Crystal & System & Functional & Remark & Result \\
\hline
the reaction CCCHCCC* → CCHCC* + C2* on Al/Ir-terminated IrAl(110) & - & harmonic transition-state theory on rev-vdW-DF2 & this method missed its lab check on barriers & log10(k$_1$/s⁻¹), forward step, T = 200 °C -2.1; log10(k$_1$/s⁻¹), forward step, T = 300 °C 0.5; log10(k$_1$/s⁻¹), forward step, T = 400 °C 2.3; base-10 logarithm of the per-site reverse rate constant in s⁻¹ at 300 °C and unit coverages 1.1 \\
reaction Co(CO)3(NO)* → Co(CO)3* + NO* on Co/Si-terminated CoSi(100) precovered with 6.8 Cl per nm² & supercell area of 1.17 nm² & harmonic transition-state theory on r2SCAN+rVV10//rev-vdW-DF2 & the same calculation in rev-vdW-DF2 missed its lab check on clean surfaces' barriers; the surface itself rearranges; a bond is so stretched that an adsorbate may be little more than its pieces; the layer rearranges into a higher form than its reference, and a lower one may exist; the slab's lower magnetic state isn't used; may be too fast, as any rise to the separated fragments isn't counted & log10(k$_1$/s⁻¹), forward step, T = 200 °C -2.0; log10(k$_1$/s⁻¹), forward step, T = 300 °C 0.6; log10(k$_1$/s⁻¹), forward step, T = 400 °C 2.4 \\